Simulation summary

crystalline Y gate electrode on Al2O3 / r2SCAN with HSE06 band edges (remark: a learned potential made the glass; doubtful) / E_F − E_v at the interface: 5.096 eV